Simulation summary

When gaseous MnO2⁺ (triplet, cation of: manganese dioxide) is calculated with ωB97M-V//ωB97X-D3(BJ) (remark: the singlet is spin-contaminated, so the true gap is probably about twice this; a ground state's spin is unsure), the relative electronic energy of the singlet (triplet = 0) is 0.36 eV. We ran B2GP-PLYP-D3(BJ)//ωB97X-D3(BJ) on gaseous Mo(iPrCp)⁺ (triplet, rearranged, cation of: (isopropylcyclopentadienyl)molybdenum) (remark: the singlet is spin-contaminated, so the true gap is probably about twice this) and found that its relative electronic energy of the singlet (triplet = 0) is 0.35 eV. We ran B2GP-PLYP-D3(BJ)//ωB97X-D3(BJ) on gaseous MoOI2 (name: diiodooxomolybdenum) (remark: the singlet is spin-contaminated, so the true gap is probably about twice this) and found that its relative electronic energy of the singlet (triplet = 0) is 0.26 eV. We ran PBE0-D3(BJ)//ωB97X-D3(BJ) on gaseous Si(NEt2)⁻ (triplet, anion of: (diethylamido)silicon) (remark: the singlet is spin-contaminated, so the true gap may differ much; a ground state's spin is unsure; more diffuse functions might bind the anion more) and found that its relative electronic energy of the singlet (triplet = 0) is 0.08 eV. When gaseous ZrCp⁺ (triplet, cation of: (cyclopentadienyl)zirconium) is calculated with B2GP-PLYP-D3(BJ)//ωB97X-D3(BJ) (remark: the singlet is spin-contaminated, so the true gap is probably about twice this), the relative electronic energy of the singlet (triplet = 0) is 0.15 eV. When gaseous TaCl2⁺ (triplet, cation of: tantalum dichloride) is calculated with PBE0-D3(BJ)//ωB97X-D3(BJ) (remark: the singlet is spin-contaminated, so the true gap is probably about twice this), the relative electronic energy of the singlet (triplet = 0) is 0.21 eV. We ran r²SCAN-D4//ωB97X-D3(BJ) on gaseous Te(SiH3)⁺ (triplet, cation of: (silyl)tellurium) (remark: the singlet is spin-contaminated, so the true gap is probably about twice this) and found that its relative electronic energy of the singlet (triplet = 0) is 0.33 eV. We ran r²SCAN-D4//ωB97X-D3(BJ) on gaseous MoI4 (name: molybdenum tetraiodide) (remark: the singlet is spin-contaminated, so the true gap is probably about twice this) and found that its relative electronic energy of the singlet (triplet = 0) is 0.38 eV. When gaseous RhI (name: rhodium monoiodide) is calculated with ωB97M-V//ωB97X-D3(BJ) (remark: the singlet is spin-contaminated, so the true gap is probably about twice this), the relative electronic energy of the singlet (triplet = 0) is 0.30 eV. When gaseous VO(NH2)2⁻ (triplet, anion of: diamidooxovanadium) is calculated with B2GP-PLYP-D3(BJ)//ωB97X-D3(BJ) (remark: the singlet is spin-contaminated, so the true gap may differ much), the relative electronic energy of the singlet (triplet = 0) is 0.32 eV. We ran r²SCAN-D4//ωB97X-D3(BJ) on gaseous OsMe2 (name: dimethylosmium) (remark: the singlet is spin-contaminated, so the true gap is probably about twice this) and found that its relative electronic energy of the singlet (triplet = 0) is 0.35 eV. We ran PBE0-D3(BJ)//ωB97X-D3(BJ) on gaseous Mo(EtCp)(CO)⁻ (triplet, anion of: carbonyl(ethylcyclopentadienyl)molybdenum) (remark: the singlet is spin-contaminated, so the true gap may differ much; a ground state's spin is unsure) and found that its relative electronic energy of the singlet (triplet = 0) is 0.05 eV. We ran B2GP-PLYP-D3(BJ)//ωB97X-D3(BJ) on gaseous ZrMe(OMe) (name: methoxo(methyl)zirconium) (remark: the singlet is spin-contaminated, so the true gap may differ much; a ground state's spin is unsure) and found that its relative electronic energy of the singlet (triplet = 0) is 0.01 eV. We ran r²SCAN-D4//ωB97X-D3(BJ) on gaseous GeCl⁻ (triplet, anion of: chlorogermylidyne radical) (remark: the singlet is spin-contaminated, so the true gap is probably about twice this) and found that its relative electronic energy of the singlet (triplet = 0) is 0.21 eV. When gaseous Ta(NtBu)H2⁻ (triplet, anion of: (tert-butylimido)dihydridotantalum) is calculated with ωB97M-V//ωB97X-D3(BJ) (remark: the singlet is spin-contaminated, so the true gap may differ much; a ground state's spin is unsure), the relative electronic energy of the singlet (triplet = 0) is 0.04 eV. When gaseous Nb(NH2)4⁻ (triplet, anion of: tetraamidoniobium) is calculated with B2GP-PLYP-D3(BJ)//ωB97X-D3(BJ) (remark: a ground state's spin is unsure; the ion is at best metastable), the relative electronic energy of the singlet (triplet = 0) is -0.03 eV. When gaseous Ga(OH2)⁻ (triplet, in loosely held pieces, anion of: aquagallium) is calculated with PBE0-D3(BJ)//ωB97X-D3(BJ) (remark: the singlet is spin-contaminated, so the true gap is probably about twice this), the relative electronic energy of the singlet (triplet = 0) is 0.16 eV. When gaseous Te(NH2)⁺ (triplet, cation of: amidotellurium) is calculated with r²SCAN-D4//ωB97X-D3(BJ) (remark: the singlet is spin-contaminated, so the true gap may differ much; a ground state's spin is unsure), the relative electronic energy of the singlet (triplet = 0) is 0.06 eV. When gaseous SeI⁺ (triplet, cation of: selenium monoiodide) is calculated with ωB97M-V//ωB97X-D3(BJ) (remark: the singlet is spin-contaminated, so the true gap is probably about twice this), the relative electronic energy of the singlet (triplet = 0) is 0.27 eV. When gaseous ZrEt⁺ (triplet, rearranged, cation of: ethylzirconium) is calculated with r²SCAN-D4//ωB97X-D3(BJ) (remark: the singlet is spin-contaminated, so the true gap is probably about twice this), the relative electronic energy of the singlet (triplet = 0) is 0.23 eV. We ran PBE0-D3(BJ)//ωB97X-D3(BJ) on gaseous PtOBr⁻ (triplet, anion of: bromooxoplatinum) (remark: the singlet is spin-contaminated, so the true gap is probably about twice this) and found that its relative electronic energy of the singlet (triplet = 0) is 0.31 eV. When gaseous Ni(OH)2 (name: dihydroxonickel) is calculated with B2GP-PLYP-D3(BJ)//ωB97X-D3(BJ) (remark: the singlet is spin-contaminated, so the true gap is probably about twice this), the relative electronic energy of the singlet (triplet = 0) is 0.62 eV. We ran ωB97M-V//ωB97X-D3(BJ) on gaseous IrOF2⁻ (triplet, anion of: difluorooxoiridium) (remark: the singlet is spin-contaminated, so the true gap may differ much) and found that its relative electronic energy of the singlet (triplet = 0) is 0.15 eV. We ran ωB97M-V//ωB97X-D3(BJ) on gaseous IrCp(CNMe) (name: (cyclopentadienyl)(methyl isocyanide)iridium) (remark: a ground state's spin is unsure) and found that its relative electronic energy of the singlet (triplet = 0) is 0.09 eV. When gaseous MoBr2(CO)2 (name: dibromodicarbonylmolybdenum) is calculated with PBE0-D3(BJ)//ωB97X-D3(BJ) (remark: the singlet is spin-contaminated, so the true gap is probably about twice this), the relative electronic energy of the singlet (triplet = 0) is 0.20 eV. When gaseous Sn(tBu)⁻ (triplet, anion of: (tert-butyl)tin) is calculated with B2GP-PLYP-D3(BJ)//ωB97X-D3(BJ) (remark: the singlet is spin-contaminated, so the true gap is probably about twice this), the relative electronic energy of the singlet (triplet = 0) is 0.22 eV. We ran B2GP-PLYP-D3(BJ)//ωB97X-D3(BJ) on gaseous Zr(NEt2)⁺ (triplet, rearranged, cation of: (diethylamido)zirconium) (remark: the singlet is spin-contaminated, so the true gap is probably about twice this) and found that its relative electronic energy of the singlet (triplet = 0) is 0.21 eV. When gaseous MoCl(CO)2⁻ (triplet, anion of: dicarbonylchloromolybdenum) is calculated with ωB97M-V//ωB97X-D3(BJ) (remark: the singlet is spin-contaminated, so the true gap may differ much), the relative electronic energy of the singlet (triplet = 0) is 0.19 eV. When gaseous MoCl5⁻ (triplet, anion of: molybdenum pentachloride) is calculated with r²SCAN-D4//ωB97X-D3(BJ) (remark: the singlet is spin-contaminated, so the true gap is probably about twice this), the relative electronic energy of the singlet (triplet = 0) is 0.38 eV. We ran ωB97M-V//ωB97X-D3(BJ) on gaseous Sn(hmds)⁻ (triplet, anion of: (bis(trimethylsilyl)amido)tin) (remark: the singlet is spin-contaminated, so the true gap is probably about twice this) and found that its relative electronic energy of the singlet (triplet = 0) is 0.17 eV. We ran PBE0-D3(BJ)//ωB97X-D3(BJ) on gaseous IrCl(OH)⁻ (triplet, anion of: chloro(hydroxo)iridium) (remark: the singlet is spin-contaminated, so the true gap is probably about twice this) and found that its relative electronic energy of the singlet (triplet = 0) is 0.33 eV. We ran ωB97M-V//ωB97X-D3(BJ) on gaseous RuFCl2⁺ (triplet, cation of: dichlorofluororuthenium) (remark: the singlet is spin-contaminated, so the true gap is probably about twice this; a ground state's spin is unsure) and found that its relative electronic energy of the singlet (triplet = 0) is 0.35 eV.